DFT results

## amorphous Al₀.₆₁Ba₀.₃₉ON₀.₂
r2SCAN+rVV10 results
remark: a learned potential made the glass
density (d): 4.274 g cm⁻³
modulus of elasticity in tension: 81.114 GPa
avg. CN of cations: 5.150
average bond length d_avg: 2.319 Å
ΔE_form: -2.851 eV atom⁻¹

## amorphous Ni₆₀Co₂₄B₁₆
r2SCAN meta-GGA results
remark: a learned potential made the glass
mass per unit volume: 8.53 g cm⁻³